Simulation summary

| formula | space group | system | theory | result |
|---|---|---|---|---|
| HfNbCoSi2 | C2/m, #12 | ε_biax = +3% in the (010) plane, all other strains zero | DFT (r2SCAN) | mean distance to the nearest neighbour 2.447 Å; shortest distance from Si to its first shell of neighbours 2.236 Å; longest distance from Si to its first shell of neighbours 2.860 Å |
| Hf3Ta2SbN6 | P3m1 | on the lattice of Hf3Ta2WN6 | DFT (PBEsol) | mean distance to the nearest neighbour 2.159 Å; mean distance from the Sb site to its 6 nearest neighbours 2.493 Å |
| In5AlSb3As3 | P3m1, #156 | with the lattice vectors of Ga5AlSb3As3 | DFT (PBEsol) | mean distance to the nearest neighbour 2.532 Å; mean distance from the In site to its 4 nearest neighbours 2.567 Å |
| Ti2Pd5Cu | I4/mmm, #139 | with the lattice vectors of Mn2Pd5Cu | DFT (r2SCAN) | mean distance to the nearest neighbour 2.721 Å; mean distance from the Ti site to its 12 nearest neighbours 2.738 Å |
| ScPt5As | P4/mmm | on the lattice of YPt5As | DFT (r2SCAN) | mean distance to the nearest neighbour 2.661 Å; mean distance from the Sc site to its 12 nearest neighbours 2.867 Å |
| Tl2PBi | I-42d, #122 | +3% [001]/[110] shear strain | DFT (r2SCAN) | mean distance to the nearest neighbour 2.723 Å; shortest distance from Tl to its first shell of neighbours 2.644 Å; longest distance from Tl to its first shell of neighbours 2.985 Å |
| Mg2MnCdSeTe3 | Pm | on the lattice of Mg2CdHgSeTe3 | hybrid DFT (HSE06) | mean distance to the nearest neighbour 2.716 Å; mean distance from the Mn site to its 4 nearest neighbours 2.739 Å |
| C2H8ClN5O | P-1, #2 | under uniaxial strain of -4.5% in the [001] direction, other dimensions fixed | r2SCAN+D3(BJ) | mean distance to the nearest neighbour 1.137 Å; shortest distance from N to its first shell of neighbours 1.015 Å; longest distance from N to its first shell of neighbours 1.386 Å |